| Crystal | Space group | Case | Method | Density of states within about 0.4 eV of the Fermi level [states/eV per atom] |
|---|---|---|---|---|
| Al1 Ga3 La3 | P-1, No. 2 | neutral Al-on-Ga antisite defect (Al_Ga) (next to 1 Al and 1 Ga), 28-atom host supercell | PBEsol | 0.645 |